{"compound": "interstitial H in a-InGaZnO₄ at a reduced density of 4.75 g/cm³", "system": "independent structural model 6 with 168 atoms", "method": "HSE06 + transition-state theory with r2SCAN prefactors", "remark": "a learned potential made the glass; the activation energy is too high, to judge by measurements", "activation energy E_a for diffusion of the defect with charge +1 between 100 and 400 °C [eV]": 1.41, "lg(D_0 / cm² s⁻¹), charge state +1, Arrhenius fit over 100–400 °C": -1.7}
{"compound": "4H-SiC", "system": "(Cᵢ + Oᵢ) complex, 4H polytype, charge +1, spin 1/2, about Cs symmetry, nucleus: C with 1 O at 1.46 Å, 1 C at 1.48 Å and 2 Si at 1.86 Å, 1.48 Å from the atom with the most spin", "method": "DFT-HSE06", "smallest-magnitude principal value of the ¹³C hyperfine tensor [MHz]": -12.9, "principal ¹³C hyperfine coupling constant of intermediate magnitude [MHz]": -23.9, "largest-magnitude principal value of the ¹³C hyperfine tensor [MHz]": -26.2, "core contribution to A_iso(¹³C) [MHz]": -1.79}
{"compound": "(2×1) reconstruction of clean Si(001)", "system": "band of the antisymmetric Si-Cl stretch of Cl bonded to Si (one mode per cell) at the reacting site after the step SiH2Cl2(g) → SiHCl2* + H* (at the two atoms of one dimer (bare Si and bare Ge)), A_cell = 2.4 nm²", "method": "r2SCAN+rVV10", "remark": "the product may have lower forms", "ω_harm [cm^-1]": 569}
{"compound": "amorphous HfO₂ with 6.7 OH/nm²", "system": "tetrakis(ethylmethylamido)hafnium adsorbed on a full inhibitor layer of butylphosphonic acid (bound by BuPO3H2 + OH* → PC4H10O3* + H2O; 3.3 per nm²), less one molecule per cell,, slab cell with a surface area of 1.19 nm²", "method": "transition-state theory on r2SCAN+rVV10", "remark": "not checked against measurements; one patch of a glass that a learned potential made; with estimated vibrations", "Arrhenius activation energy of molecular desorption at 250 °C [eV]": 1.32, "log10 of the prefactor of molecular desorption in s⁻¹ at 250 °C": 20.4, "base-10 logarithm of the rate constant for desorption of the intact molecule in s⁻¹ at 150 °C": 4.7, "base-10 logarithm of the rate constant for desorption of the intact molecule in s⁻¹ at 250 °C": 7.7, "base-10 logarithm of the rate constant for desorption of the intact molecule in s⁻¹ at 350 °C": 9.7}
{"compound": "OH-terminated wz-CoO(0001), 5.7 bridge-bonded OH per nm², a model for cobalt's native oxide", "system": "MoO2Cl2 adsorbed, slab cell with a surface area of 1.40 nm²", "method": "transition-state theory on optB88-vdW//r2SCAN+rVV10", "remark": "not checked against measurements; includes a rearrangement of the surface; this method nearly closes the oxide's gap", "Arrhenius activation energy of molecular desorption at 250 °C [eV]": 2.73, "base-10 logarithm of the rate constant for desorption of the intact molecule in s⁻¹ at 150 °C": -14.9, "base-10 logarithm of the rate constant for desorption of the intact molecule in s⁻¹ at 250 °C": -8.7, "base-10 logarithm of the rate constant for desorption of the intact molecule in s⁻¹ at 350 °C": -4.5, "base-10 logarithm of the rate constant for desorption of the intact molecule in s⁻¹ at 450 °C": -1.5}
{"compound": "amorphous In-Zn-O with In:Zn = 1:1", "system": "Zn atom (bonded to 4 O and 1 H; to 4 O without the defect; 2.01 Å from the defect) at interstitial H (charge -1; as H on metal; nearest metals Zn at 1.8 Å, In at 1.9 Å, Zn at 2.0 Å, Zn at 3.0 Å and In at 3.1 Å)", "method": "DFT-r2SCAN", "remark": "not checked against measurements; a learned potential made the glass; it may ionize in a larger cell; usually not the lowest form at this charge; without the cell's charged background, about 0.2 eV higher per unit of positive charge; with the core hole its sign may differ", "initial-state zinc 1s core-electron binding energy minus its mean value in the film without defects [eV]": -0.20, "change in the atom's initial-state Zn 1s binding energy on introducing the defect [eV]": 0.02}
{"compound": "Mo(110) with adsorbed CHCO", "method": "r2SCAN+rVV10//rev-vdW-DF2", "remark": "the same calculation in rev-vdW-DF2 missed its lab check", "formation energy referenced to gas-phase CH₄, H₂O and H₂ [eV]": 1.38}
{"compound": "α-cristobalite SiO2(101) with 2.4 OSiMe3 and 2.4 OH per nm²", "system": "Cl atom (bonded to B; one of 3 alike) of intact adsorbed BCl3, coverage 0.61 per nm²", "method": "HSE06 ΔSCF on r2SCAN+rVV10 geometries", "remark": "not checked against measurements; one of several forms of this termination; at best metastable, as a reacted form is lower", "Cl 2p3/2 binding energy shift relative to Cl bonded to B in gas-phase BCl₃ [eV]": -2.63}